PBEsol gives a (11-20) thin film of RbTeF6 (about 8 Å thick (on the ordered crystal's own axes)) a calculated energy gap of 0.00 eV. HSE06 gives Ga2CoRu (1 1 0) (space group Fm-3m, no. 225) (10.3 Å film) a calculated energy gap of 0.00 eV. HSE06+D3(BJ) gives Bi4Se3Te3 (space group Cm, no. 8) a calculated energy gap of 0.51 eV. PBEsol gives ZrYSb (space group I4/mmm, no. 139) a calculated energy gap of 0.00 eV. HSE03 gives Cu4Hf3SiGe (space group P-6, no. 174) a calculated energy gap of 0.00 eV. HSE06+D3 gives Hg3As2Cl2 (space group P-1) a calculated energy gap of 1.38 eV. HSE06 predicts that Zr2Sc2N3 (0 0 1) (space group C2/m, no. 12) (16.3 Å film) has a calculated energy gap of 0.00 eV. PBEsol gives rock-salt DyS (1 1 0) (3.9 Å film) (remark: not the ground state) a calculated energy gap of 0.00 eV. LDA predicts that Sn6AuPdSb2 (1 0 0) (space group C2, no. 5) (11.6 Å film) has a calculated energy gap of 0.00 eV. rev-vdW-DF2 gives a (110) thin film of InNbZr2 (about 12 Å thick, with Sn for the outermost In) a calculated energy gap of 0.00 eV. r2SCAN gives the (100) surface of Fr2MoOCl5 (space group I4mm) (3.6 Å film) a calculated energy gap of 1.71 eV. HSE06 predicts that CoPSe (0 0 1) (space group P213, no. 198) (11.0 Å film) has a calculated energy gap of 1.05 eV.